DFT results

cubic rocksalt (B1) AlN with 4.17% neodymium substitution on the cation sublattice, stress-free, one quasi-random Al46Nd2N48 cell / DFT-PBEsol (remark: not checked against measurements) / lattice constant a 4.114 Å
adsorbed titanium cluster of 3 atoms on clean NiAl(110), lowest form found, unreacted with the surface / RPBE (remark: the same calculation in r2SCAN+rVV10 missed its lab check) / energy released per atom when isolated adatoms aggregate into the cluster (positive if exothermic) 0.38 eV / ΔE for detaching one adatom to infinite separation on the surface 0.88 eV / ΔE per atom relative to bulk metal 0.84 eV / per-atom atomization energy of the supported cluster, to free atoms and the bare surface 3.97 eV